Simulation summary

rhombohedral ordered MgS0.5Te0.5 (space group R3m) by PBEsol → calculated minimum direct energy gap 1.376 eV
tetragonal InAl2P3 (space group I-4m2), +2% biaxial strain in the (001) plane by HSE06 → calculated minimum direct energy gap 2.504 eV
monoclinic Ca3Ga2P4 (space group C2/c) by LDA → calculated minimum direct energy gap 1.026 eV
trigonal GeZr2S3Se3 (space group P3m1), +1.5% biaxial strain in the (10-10) plane, other dimensions held by HISS → calculated minimum direct energy gap 1.660 eV
tetragonal ordered Rb0.5Na0.5LiTe (space group P4mm) by DD-PBE0 → calculated minimum direct energy gap 3.137 eV
monoclinic RuP4 (space group P21/c), on the lattice of CdP4 by LDA → calculated minimum direct energy gap 0.598 eV; vs experimental value: unstrained RuP4 (r, CdP4 type, P21/c): band gap = 0.38 eV (powder, 300 to 500 K, thermal gap, twice the resistivity activation energy, resistivity vs temperature)
orthorhombic SiSe2 (space group Ibam), on the lattice of SiS2 by HSE12s → calculated minimum direct energy gap 2.633 eV
tetragonal SnCaF4 (space group P4/mmm) by SCAN+rVV10 → calculated minimum direct energy gap 4.123 eV
orthorhombic Na2SiS3 (space group Cmc21), on the lattice of Ag2SiS3 by HSE06 → calculated minimum direct energy gap 4.273 eV
tetragonal SbOCl (space group P4/nmm) by RS-DDH → calculated minimum direct energy gap 3.904 eV
trigonal ordered Mg0.5Cd0.5S0.25Se0.75 (space group P3m1), +1% biaxial strain in the (11-20) plane by HSE06 → calculated minimum direct energy gap 2.185 eV
monoclinic ordered SnS1.5Se0.5 (space group C2/m) by HSE06+D3(BJ) → calculated minimum direct energy gap 1.521 eV